Task: estimate the r2SCAN+rVV10 result for the reaction OH* + EtOH → OEt* + H2O (surface group's replacement) on α-cristobalite SiO<sub>2</sub>(101) at a hydroxyl coverage of 4.9 nm⁻² (one OH per silanol Si) (cell area 1.63 nm²).
Answer: ε<sub>HOMO</sub> of the starting slab relative to the vacuum level -8.31 eV, vacuum-referenced LUMO level of the slab prior to the reaction -1.59 eV and transition-state shift in the cell's outward dipole with respect to the surface before the reaction step 0.44 e Å